{"compound": "the aqueous conversion of [Sn(C2H8NO)2(OH)2]²⁺ (distorted seesaw, singlet, ligand bound by 2 alcohol OH, protonated at amine N ×2 and coordinated alcohol O ×2) to [Sn(C2H7NO)(C2H8NO)(OH)]²⁺ (seesaw, singlet, ligand bound by 2 alcohol OH and 1 amine N, protonated at amine N and coordinated alcohol O ×2)", "system": "balanced by liquid water; ligand, in any protonation state: ethanolamine", "method": "PBE0-D3(BJ)/SMD//B3LYP-D4 with no outer waters", "remark": "not checked against measurements", "standard Gibbs free energy change at 25 °C [kJ mol⁻¹]": 1.9}
{"compound": "tetragonal (P42/nmc) Hf0.5Zr0.5O2 with Be on 3.12% of the cation sites and compensating vacancies on 1.56% of the O sites", "system": "clamped to the polar phase's (111) plane at -2% biaxial strain, in its own lowest orientation, one quasi-random Zr16Hf15BeO63 cell", "method": "r²SCAN", "remark": "the same calculation in r2SCAN+rVV10 missed its lab check; the tetragonal cell is distorted, and is tetragonal only on average", "total energy difference with respect to the Pca2_1 ferroelectric film [meV per formula unit]": -3.3}
{"compound": "clean Si(001)-(2×1) surface", "system": "band of the bend of GeH bonded to three Si (2 modes per cell) at the reacting site after the step H2O(g) → OH* + H* (at neighbouring atoms of two dimers in one row (bare Ge and bare Ge)), 2.4 nm² surface cell", "method": "GGA-PBEsol", "remark": "the product may have lower forms", "mean harmonic wavenumber weighted by IR intensity [cm^-1]": 533}
{"compound": "reaction Si3H8* + I* → SiH3SiH2SiH2* + HI* on Si-terminated NbSi2(10-12) precovered with 5.2 I per nm²", "system": "supercell area of 1.53 nm²", "method": "harmonic transition-state theory on r2SCAN+rVV10//rev-vdW-DF2", "remark": "the same calculation in rev-vdW-DF2 missed its lab check on clean surfaces' barriers; an adsorbed state may be short-lived; the barrier may be too high, as the path starts above the reactants' lowest state; the surface itself rearranges", "log10 of the site-normalized forward rate constant in s⁻¹ at unit coverages, 200 °C": -8.6, "log10 of the site-normalized forward rate constant in s⁻¹ at unit coverages, 300 °C": -5.0, "log10 of the site-normalized forward rate constant in s⁻¹ at unit coverages, 400 °C": -2.5}
{"compound": "gas-phase ligand exchange Ni(dmap)2 + AlH3 → NiH(dmap) + AlH2(dmap)", "system": "dmap: 1-dimethylamino-2-propoxide", "method": "ωB97M-V//ωB97X-D3(BJ)", "remark": "not checked against measurements; the saddle lies below the separated products; spin-contaminated", "Δ‡H at 298 K (singlet PES, referenced to separated reactants) [kJ mol⁻¹]": -152.7}
{"compound": "reaction intermediate for cleavage of the Si–O bond in Si(OH)2F-OSi(OH)3 (SiO2 cluster model) by H3PO4 in aqueous solution", "system": "2 further explicit waters, etchant at 1 mol/L, associative path; at this point: adduct", "method": "B3LYP-D4/C-PCM", "distance between the central Si and the leaving O [Å]": 1.667}
{"compound": "monoclinic (P21/c) ZrO2 with La on 3.12% of cation sites and H on 1.56% of anion sites", "system": "zero stress, one Zr31LaO63H special quasirandom structure (SQS)", "method": "r2SCAN+rVV10", "average Born effective charge of La [e]": 4.21, "average Born effective charge of Zr [e]": 5.29, "average Born effective charge of O [e]": -2.66, "average Born effective charge of H [e]": -0.94}
{"compound": "reaction Ir(C2H4)2(Cp)* → Ir(cyclo[CCHCHCHCH])(C2H4)2* + H* on Ir(211) precovered with 7.7 CO per nm²", "system": "supercell area of 1.82 nm²", "method": "harmonic transition-state theory on rev-vdW-DF2", "remark": "this method missed its lab check on clean surfaces' barriers; the barrier may be far too high, as the top wasn't joined to the reactant; no saddle, as the path falls straight to the products; may be too fast, as any rise to the separated fragments isn't counted", "log10 of the forward rate constant in s⁻¹ at 200 °C": 0.9, "log10 of the forward rate constant in s⁻¹ at 300 °C": 2.8, "log10 of the forward rate constant in s⁻¹ at 400 °C": 4.2}